Calculated properties

Task: estimate the PBEsol result for intermetallic LaCd2 in #191.
Answer: crystallographic density Dx 7.965 g/cc, average distance from each atom to its closest neighbor 3.077 Å, lattice constant a 5.061 Å, cell parameter along the c axis 3.418 Å and mean distance between the lanthanum site and the 14 closest atoms 3.390 Å

Task: estimate the PBEsol result for AlIn4PSb4 in #160.
Answer: crystallographic density Dx 5.282 g/cc, average distance from each atom to its closest neighbor 2.707 Å, lattice constant a 4.462 Å, cell parameter along the c axis 54.94 Å and mean distance between the aluminum site and the 4 closest atoms 2.639 Å

Q: What does r2SCAN give for BaO in P42/mnm?
A: The crystallographic density Dx is 4.704 g/cc, the average distance from each atom to its closest neighbor is 2.574 Å, the lattice constant a is 6.975 Å, the cell parameter along the c axis is 4.450 Å and the shortest interatomic distance involving Ba is 2.574 Å.
As measured, BaO (rock salt, Fm-3m) has a density of 5.992 g/cm³ (298 K, X-ray density).

Q: What does r2SCAN give for PbSi4C5 in #160?
A: The crystallographic density Dx is 5.361 g/cc, the average distance from each atom to its closest neighbor is 1.901 Å, the lattice constant a is 3.201 Å, the cell parameter along the c axis is 39.74 Å and the mean distance between the lead site and the 4 closest atoms is 2.171 Å.

Q: What does r2SCAN give for the zirconium molybdenum nitride ZrMo2N3 in #155?
A: The crystallographic density Dx is 8.491 g/cc, the average distance from each atom to its closest neighbor is 2.170 Å, the lattice constant a is 5.125 Å, the cell parameter along the c axis is 16.77 Å and the mean distance between the molybdenum site and the 6 closest atoms is 2.178 Å.

Q: What does r2SCAN give for intermetallic Ni2CuSn in #139?
A: The crystallographic density Dx is 9.616 g/cc, the average distance from each atom to its closest neighbor is 2.591 Å, the lattice constant a is 3.882 Å and the mean distance between the tin site and the 12 closest atoms is 2.642 Å.

Task: estimate the r2SCAN result for the lead zinc selenide PbZnSe2 in #186.
Answer: crystallographic density Dx 5.980 g/cc, average distance from each atom to its closest neighbor 2.578 Å, lattice constant a 4.074 Å, cell parameter along the c axis 16.64 Å and mean distance between the lead site and the 4 closest atoms 2.992 Å

Q: What does r²SCAN+D3(BJ) give for Mo3WS4Se4 in P1?
A: The crystallographic density Dx is 6.598 g/cc, the average distance from each atom to its closest neighbor is 2.439 Å, the lattice constant a is 6.462 Å, the unit cell dimension b is 6.462 Å, the cell parameter along the c axis is 6.615 Å and the average distance d_avg from Mo to the 6 nearest atoms is 2.464 Å.